According to r²SCAN, a complex of interstitial carbon and an arsenic dopant on a silicon site in 4H-CSi (4H polytype, -1 charge state, Si site with 4 C neighbors at 1.89–1.90 Å) (remark: such values missed their lab check; the frozen core may make Si's shifts 10 to 20% too large) has an initial-state EB(defective) − EB(pristine) for Si 2p, averaged over 2 atoms 3.6 Å from the defect center of -0.29 eV.
At the ωB97X-D3(BJ) level, the reactant complex of the gas-phase protolysis ScCl3 + N2H4 → Sc(NH2NH)Cl2 + HCl (singlet) shows a length of the Sc–Cl bond that is cleaved in the reaction of 2.31 Å, a Mayer bond order of the reaction's scissile Sc–Cl bond of 0.99, a length of the H–N bond that is cleaved in the reaction of 1.02 Å, a Mayer bond order of the reaction's scissile H–N bond of 0.98, a Sc–N separation for the bond created by the reaction of 2.22 Å and a Mayer bond index of the Sc-N bond that the reaction creates of 0.54.
According to r²SCAN-D4//ωB97X-D3(BJ), gaseous CFCl2I (name: dichlorofluoroiodomethane) has an adiabatic ionisation energy of 9.67 eV.
At the HSE06 on r²SCAN geometries level, a Zn atom (bonded to 4 O; 3.69 Å from the defect) at an O vacancy (charge 0; the missing O was bonded to 4 Zn; nearest metals Zn at 1.5 Å, Zn at 1.5 Å, Zn at 1.8 Å, Ga at 2.9 Å and Zn at 3.0 Å) in amorphous oxide of Ga and Zn in the atomic ratio 1:2 (remark: such values missed their lab check; a learned potential made the glass; the sign means little, as η is near 1) shows an electric quadrupole interaction constant C_Q(⁶⁷Zn) of 22.8 MHz.
According to ωB97X-D3(BJ), gaseous NbOCl3⁻ (doublet, anion of: trichlorooxoniobium) has a minimum Cl atomic spin population (Hirshfeld) of 0.03 and a max. Hirshfeld spin on any one Cl atom of 0.08.
According to HSE06-D3(BJ)//r²SCAN+rVV10 with a ωB97M-V cluster correction, the etch step (*Si)GeBr3 + HCl(g) → *SiH + GeBr3Cl(g) (HCl breaking the last Ge-Si back bond) on (111)-oriented silicon in which every top surface atom carries one H atom (simulation box with 1.15 nm² in-plane area) (remark: not checked against measurements) has a reactant adsorption energy (negative if bound) of -0.24 eV, an energy of reaction for infinitely separated reactants and products of 0.37 eV, a reaction energy from separated reactants to adsorbed products of 0.06 eV and an energy required to desorb the volatile reaction product of 0.31 eV.
According to PBE0-D3(BJ), gaseous IrHF4 (remark: spin-orbit coupling is treated only roughly; a ground state's spin is unsure) has an EBS − ET (broken-symmetry singlet vs triplet) of 8.1 kJ/mol.
According to HSE, hydrogen interstitial near the heterointerface of an amorphous HfO2 film on amorphous In2O3 (distance to interface 2 = 5.4 Å, in a-HfO2, CN(O) = 1 at q = +1, CN(Hf) = 2 at q = -1) (remark: one site in one model; one charge is only metastable; this method missed its lab check; includes rebonding) has a mass-weighted atomic displacement on charge capture or emission, ΔQ (+1/-1) of 26.8 amu^½ Å.
According to ωB97M-V//ωB97X-D3(BJ), the gas-phase reaction Al(CH3CH(CH3)O)(CH3)2 + Si(OH)(OSiH3)3 → Al(CH3CH(CH3)O)(CH3)(OH) + Si(CH3)(OSiH3)3 (second reactant: a molecular model of a lone silanol; surface modeled: silica) (remark: not checked against measurements) has a heat of reaction ΔH at 298 K of -34.6 kJ/mol, a ΔGr at 1 bar and 100 °C of -19.9 kJ/mol, a ΔGr at 1 bar and 200 °C of -16.9 kJ/mol, a ΔGr at 1 bar and 300 °C of -14.1 kJ/mol and a ΔGr at 1 bar and 400 °C of -11.4 kJ/mol.
According to GGA-PBEsol, Mo substituting for Ni at the Σ3 (111)[1-10] symmetric tilt grain boundary in CsCl-type NiAl (one solute atom per 0.57 nm²) (remark: not checked against measurements) has a ΔW_sep per solute atom (Rice-Wang), solute at the most stable site of either fracture surface, negative for embrittlement of 0.00 eV.
According to scalar-relativistic ωB97M-V, an isolated pair of neutral Mg and Sb atoms (lowest electronic state found, classical scattering by the repulsive part of the potential, by centre-of-mass energy) (remark: not checked against measurements) has a momentum-transfer cross section at 100 eV of 3.81 Å², a momentum-transfer cross section at 300 eV of 2.28 Å² and a momentum-transfer cross section at 1000 eV of 1.14 Å².
At the detailed balance with unit sticking on rev-vdW-DF2 level, TaCp(CO)4 adsorbed on Si-terminated TaSi2(10-12) (remark: this method missed its lab check on binding energies; the surface itself rearranges) shows a log10 k_des (s⁻¹) at 200 °C of 7.5, a log10 k_des (s⁻¹) at 300 °C of 9.6 and a log10 k_des (s⁻¹) at 400 °C of 11.1.